First-principles data

Within r2SCAN, tetragonal Sn3AgNi12 (No. 123) is found to have a density of states within about 0.4 eV of the Fermi level of 0.839 states/eV per atom, a spin polarisation near the Fermi level of -38.46 % and a largest spin moment on one atom of 0.651 μB.
Within PBEsol, osmium replacing ruthenium in tetragonal RuSrGe3 (No. 107) (site fraction 1/5) is found to have a density of states within about 0.4 eV of the Fermi level of 0.537 states/eV per atom.
Aluminum replacing silicon (next to 6 Mo, 3 Si and 1 Ti) in monoclinic Mo4Ti2Si5 (No. 15) (site fraction 1/20) was studied in r2SCAN, where its density of states within about 0.4 eV of the Fermi level equals 0.563 states/eV per atom.
orthorhombic AlPd2 (No. 62) was studied in HISS+SOC, where its density of states within about 0.4 eV of the Fermi level equals 0.286 states/eV per atom.
rhombohedral CoIrLa6 (No. 148) was studied in PBEsol, where its density of states within about 0.4 eV of the Fermi level equals 1.144 states/eV per atom.
Within vdW-DF2, tin replacing indium in trigonal AlInLa (No. 157) (site fraction 1/9) is found to have a density of states within about 0.4 eV of the Fermi level of 0.629 states/eV per atom.
Within LDA, the neutral hydrogen interstitial in tetragonal HfYSb (No. 129) (24 atoms/cell) is found to have a density of states within about 0.4 eV of the Fermi level of 0.743 states/eV per atom.
Within optPBE-vdW, palladium replacing platinum (site 1 of 5) in tetragonal Pt14MnNb (No. 123) (site fraction 1/28) is found to have a density of states within about 0.4 eV of the Fermi level of 1.020 states/eV per atom, a spin polarisation near the Fermi level of 8.80 %, a net spin moment of the cell of 8.373 μB and a largest spin moment on one atom of 3.639 μB.
Within SOGGA, Sc4Ge2Sb (I-42d) is found to have a density of states within about 0.4 eV of the Fermi level of 0.748 states/eV per atom.
Within HISS, HfTi6Sn4 (R-3m) is found to have a density of states within about 0.4 eV of the Fermi level of 0.665 states/eV per atom.
Within TASK, Bi substituting for Sb in MgCuSb (Cmc21) (1 in 8) is found to have a density of states within about 0.4 eV of the Fermi level of 0.049 states/eV per atom.
Within MS-PBEl, cadmium replacing indium in tetragonal Sn3In (No. 139) (site fraction 1/9) is found to have a density of states within about 0.4 eV of the Fermi level of 0.512 states/eV per atom.
Within PBEsol, platinum replacing copper in B2 CuPd (No. 221) (doped with 3.12% platinum) (remark: doubtful) is found to have a density of states within about 0.4 eV of the Fermi level of 1.113 states/eV per atom.
Within LDA, phosphorus replacing nitrogen (4-fold site) in hexagonal U2N3 (site fraction 1/18) is found to have a density of states within about 0.4 eV of the Fermi level of 1.476 states/eV per atom, a spin polarisation near the Fermi level of 41.99 %, a net spin moment of the cell of 15.88 μB and a largest spin moment on one atom of 1.095 μB.
Within PBEsol, titanium replacing vanadium in tetragonal VNb2O6 (No. 136) (site fraction 1/4) (remark: not the ground state) is found to have a density of states within about 0.4 eV of the Fermi level of 0.499 states/eV per atom, a spin polarisation near the Fermi level of 20.09 %, a net spin moment of the cell of 7.502 μB and a largest spin moment on one atom of 1.494 μB.
Within r2SCAN, a neutral vacancy on the copper sublattice (8-fold site) in tetragonal Cu3Ta (No. 123) (32 atoms/cell) is found to have a density of states within about 0.4 eV of the Fermi level of 0.579 states/eV per atom.
Phosphorus replacing oxygen in cubic RuO2 (No. 205) (site fraction 1/32) was studied in HLE17, where its density of states within about 0.4 eV of the Fermi level equals 0.608 states/eV per atom.
Within HSE12+SOC, a neutral vacancy on the tellurium sublattice in cubic CsTe2O6 (No. 227) (36 atoms/cell) (remark: doubtful: the run may have ended in a false, metastable or unconverged electronic or spin state) is found to have a density of states within about 0.4 eV of the Fermi level of 0.209 states/eV per atom.
Within r2SCAN, a neutral P vacancy (4-fold site) in Y2Ir4CuP3 (P-4m2) (40-atom cell) is found to have a density of states within about 0.4 eV of the Fermi level of 0.340 states/eV per atom.
Within GFN1-xTB (tight binding), rhenium replacing molybdenum (site 2 of 2) in orthorhombic Mo2TiWS8 (No. 25) (site fraction 1/4) (remark: doubtful: it relaxed to a cell whose proportions differ from the given one's by over 8%) is found to have a density of states within about 0.4 eV of the Fermi level of 0.389 states/eV per atom.
Within r2SCAN, a neutral vacancy on the rhodium sublattice in tetragonal RhMg2 (No. 139) (27 atoms/cell) is found to have a density of states within about 0.4 eV of the Fermi level of 0.339 states/eV per atom.
Within PBEsol, hexagonal Zn3CuNb2 (No. 194) is found to have a density of states within about 0.4 eV of the Fermi level of 0.842 states/eV per atom.
A neutral rhodium-on-silicon antisite defect in tetragonal Rh4YSi2 (No. 136) (28 atoms/cell) was studied in r2SCAN, where its density of states within about 0.4 eV of the Fermi level equals 0.648 states/eV per atom.
A neutral Y-on-Pd antisite (3-fold site) in Y2Pd6P3 (P31m) (33-atom cell) was studied in LDA, where its density of states within about 0.4 eV of the Fermi level equals 0.444 states/eV per atom.
Within HSE06, the neutral oxygen interstitial in hexagonal AlTa2ZrC2 (No. 194) (48 atoms/cell) (remark: doubtful: the average over energy may be far from the value at the Fermi level itself, and can even change the other way) is found to have a density of states within about 0.4 eV of the Fermi level of 0.230 states/eV per atom.
Within r2SCAN, aluminum replacing indium (10-fold site) in hexagonal In3Zn2 (No. 194) (site fraction 1/18) is found to have a density of states within about 0.4 eV of the Fermi level of 0.345 states/eV per atom.
Within PBEsol, a neutral magnesium-on-copper antisite defect (site 1 of 3) in tetragonal Cu3RhMg4 (No. 123) (32 atoms/cell) is found to have a density of states within about 0.4 eV of the Fermi level of 0.387 states/eV per atom.
Within SCAN+rVV10, phosphorus replacing silicon (site 5 of 5) in trigonal Sn5Ge2Si5 (No. 156) (site fraction 1/15) is found to have a density of states within about 0.4 eV of the Fermi level of 0.126 states/eV per atom.
Within r2SCAN+SOC, Ba2Ru2AsP (Imma) is found to have a density of states within about 0.4 eV of the Fermi level of 0.589 states/eV per atom and an energy of mixing from BaRuP and BaRuAs in the P4/nmm structure of 1.471 meV/atom.
Palladium replacing silicon in trigonal TaSi2 (No. 153) (site fraction 1/18) was studied in r2SCAN+D3(BJ)-ATM, where its density of states within about 0.4 eV of the Fermi level equals 0.284 states/eV per atom.
Within r2SCAN, Ti substituting for U in USbS (P4/nmm) (1 in 8) is found to have a density of states within about 0.4 eV of the Fermi level of 0.724 states/eV per atom, a spin polarisation near the Fermi level of 63.57 %, a net spin moment of the cell of 19.98 μB and a largest spin moment on one atom of 2.563 μB.
Within r2SCAN, the neutral oxygen interstitial in tetragonal Rh3WMg2 (No. 123) (24 atoms/cell) is found to have a density of states within about 0.4 eV of the Fermi level of 0.570 states/eV per atom.